First-principles data

Y$_2$PdAg (space group P4/mmm), neutral Y vacancy (V$_\text{Y}$), 32-site supercell by HSE06 -> density of states within about 0.4 eV of the Fermi level 0.590 states/eV per atom
wurtzite-stannite Ag2GeS4Zn by PBEsol -> formation energy -0.39 eV/atom; vs experiment: Ag2GeS4Zn (phase not stated): formation enthalpy = -449.2 kJ/mol, or -0.582 eV/atom (298 K)
LuScMn3FeC4 (space group C2) by PBEsol -> formation energy -0.41 eV/atom
MgAlB$_4$ (space group P6/mmm), substitutional Ag impurity at the Mg site (Ag$_\text{Mg}$), substitution level 1/4 by HSE06 -> density of states within about 0.4 eV of the Fermi level 0.097 states/eV per atom
Zr$_3$Fe (100) (space group Cmcm), 8.1 Å thick layer by PBEsol -> work function 3.45 eV
Ba3Mg2 (space group P4/mmm), (101) surface, 8.4 Å film by HSE06 -> calculated band gap 0.00 eV
TmFe4Cu3O12 (space group Im-3), neutral Fe monovacancy, cell size N_atoms = 40 by r²SCAN -> density of states within about 0.4 eV of the Fermi level 0.400 states/eV per atom, spin polarisation near the Fermi level -47.59 %, net spin moment of the cell 23.38 μB, largest spin moment on one atom 3.216 μB
H$_2$InPO$_5$ (space group P$\bar{1}$), neutral O vacancy (V$_\text{O}$) (site 5 of 5), 36-site supercell by LDA -> calculated widest gap near the Fermi level 3.232 eV, calculated gap between filled and empty levels 3.232 eV